Computed values

- dissociative (e,2e) ionization of gas-phase FeI₂(CO)₂ to CO⁺ and neutral FeI₂(CO): r2SCAN-D4//ωB97X-D3(BJ) (remark: not checked against measurements; a ground state's spin is unsure) thermochemical threshold at 0 K 14.73 eV
- free-standing θ-Al₂O₃(001) slab (C2/m) with 6 cation layers, clean slab, indexed to a 11.8 × 2.9 × 5.6 Å bulk cell: PBEsol on r2SCAN+rVV10 geometries (remark: not checked against measurements) energy of the crystal that it was cut from relative to the bulk α (corundum, R-3c) phase 94.7 meV per cation
- amorphous Si3N4 with 4.3 NH2 and 4.3 NH per nm², reaction [C5H9O2]* + HfCp(NMe2)3 → NMe2* + [C5H9O2]Hf(C5H5)(NMe2)2 (HfCp(NMe2)3 = (cyclopentadienyl)tris(dimethylamido)hafnium) at a full inhibitor layer of pivalic acid (bound by tBuCOOH + NH2* → C5H9O2* + NH3; 3.4 per nm²), less one molecule per cell,, 1.16 nm² cell, gas at 10 Pa: transition-state theory on ωB97M-V//r2SCAN+rVV10 (remark: not checked against measurements; from a constrained structure, not a true saddle; its edge-sharing tetrahedra may be unusually reactive; one patch of a glass that a learned potential made; the slab has a lower form; with estimated vibrations) log10 of the surface reaction rate constant relative to the adsorbed state, k in s⁻¹, T = 250 °C -29.1
- methylated amorphous SiO₂ with 2.8 Si-CH₃/nm² and 1.4 OH/nm² (model of SiOCH), reaction O-H* + PCl3 → O-PCl2* + HCl, 1.45 nm² supercell: r2SCAN+rVV10 (remark: one patch of a glass that a learned potential made; the slab may have a lower form) Bader charge on the reacting O atom in the transition state -1.39 e, Bader charge on the reacting H atom in the transition state 0.64 e, Bader charge on the reacting P atom in the transition state 1.47 e, Bader charge on the reacting Cl atom in the transition state -0.53 e
- amorphous indium gallium zinc oxide with an atomic ratio of In:Ga:Zn = 4:1:1, In atom (bonded to 6 O; to 5 O without the defect; 2.72 Å from the defect) at interstitial H (charge +1; as a hydroxyl; nearest metals Zn at 2.3 Å, In at 2.6 Å, Ga at 2.7 Å, In at 2.7 Å and In at 2.9 Å): DFT (r2SCAN) (remark: such values missed their lab check, which had only other elements; a learned potential made the glass; includes a lasting rearrangement of the glass) ¹¹⁵In quadrupolar coupling constant C_Q 297 MHz, ηQ 0.26
- cubic diindium trioxide, complex of a Mg-for-In substitution and a F-for-O substitution, lowest-energy configuration for each charge state: DD-r2SCAN (remark: not checked against measurements) relaxation volume in charge state 0 -3.4 Å3, biaxial strain coefficient of the defect formation energy ((001) plane, tensile positive), lowest value over all orientations, charge state 0 34 meV/%, upper bound over defect orientations of the formation energy change per unit tensile biaxial strain in the (001) plane, defect charge 0 43 meV/%, rate of change of the formation energy with uniaxial-stress tensile strain along [110], q = 0, lowest value over orientations 6 meV/%, rate of change of the formation energy with uniaxial-stress tensile strain along [110], q = 0, highest value over orientations 23 meV/%
- rutile SnO₂(110) fluorinated to a coverage of 9.3 F atoms/nm², reaction Sn* + 4 F* + 3 Sn(acac)2(g) → Sn vacancy + SnF(acac)3(g) + 3 SnF(acac)(g) at a top Sn atom (originally bonded to 5 O and 1 F), 1.29 nm² surface cell: rev-vdW-DF2//r2SCAN+rVV10 (remark: r2SCAN+rVV10 missed its lab check on which materials etch; sensitive to the slab's thickness) energy change of the overall reaction per etched atom 3.87 eV
- a-InGaZnO₄ (low density, 5.53 g/cc), Zn atom (with a share of the trapped electrons; neighbours O at 1.95 Å; H at 1.67 Å; nearest metal In at 2.56 Å; 1.22 Å from the defect) at an O vacancy holding one H (charge -1; as H on metal; the missing O was bonded to 1 In and 2 Zn; nearest metals Zn at 1.2 Å, In at 1.9 Å, Zn at 2.1 Å, Ga at 3.1 Å and Zn at 3.7 Å): HSE06 ΔSCF on r2SCAN geometries (remark: not checked against measurements; a learned potential made the glass; metals trap two of the electrons, and in HSE06 such forms are almost never as stable as charge +1; includes a lasting rearrangement of the glass; without the cell's charged background, about 0.2 eV higher per unit of positive charge) Zn 2p XPS binding energy shift vs. the mean over Zn atoms in the defect-free film 0.64 eV